{"formula": "V4ReMo3", "sg": "Fmmm, no. 69", "xc": "HSE", "average volume per atom [Å^3/atom]": 14.1}
{"formula": "LiSrSb", "sg": "P-6m2, no. 187", "xc": "GGA-PBEsol", "Debye temperature from elastic constants [K]": 257.4}
{"formula": "ordered KMgAs0.5Sb0.5", "sg": "P4mm, no. 99", "xc": "GGA-PBEsol", "average volume per atom [Å^3/atom]": 28.9}
{"formula": "AlB2N3", "sg": "Imm2, no. 44", "xc": "PBEsol on HSE06 bands+SOC", "electron mobility averaged over all directions at 300 K [cm² V⁻¹ s⁻¹]": 711.8, "p-type carrier mobility at 300 K (orientational average) [cm² V⁻¹ s⁻¹]": 169.4}